Simulation summary

Au2Ga2SeS3 (Cm) | DFT-HSE06 (remark: doubtful: it includes the strain energy of another functional's geometry) | energy of mixing ΔE_mix (reference states: AuGaSe2 and AuGaS2, both in space group I-42m): 1.507 meV/atom